formula, space group, case, method, greatest distance moved by any host atom [angstrom]
LaAuGe, P63mc, "neutral N interstitial, 24-atom cell", DFT (PBE), 0.485
AgO (argentic oxide), "P42/mmc, No. 131", "neutral H interstitial defect, cell size N_atoms = 32", DFT (PBE), 0.454
Au4Al5Zn3, "P-42m, No. 111", "neutral O interstitial defect, cell size N_atoms = 24", DFT (PBE), 0.915
AlBN2, "P3m1, No. 156", "neutral vacancy on the N sublattice (next to 1 B), cell size N_atoms = 36", DFT (PBEsol), 0.165
Rh5PtB6, R32, "neutral B interstitial, 24-atom cell", DFT (PBEsol), 0.190
MoSeS (molybdenum sulfoselenide), "P-3m1, No. 164", "neutral native S interstitial, cell size N_atoms = 36", r2SCAN+D3(BJ), 1.508
Hf2ZrTiO8, "I-4, No. 82", "neutral native Ti interstitial, cell size N_atoms = 24", DFT (PBEsol), 0.222
HfSi4C5, "I-4, No. 82", "neutral vacancy on the C sublattice (next to 4 Si), cell size N_atoms = 40", r2SCAN meta-GGA, 0.143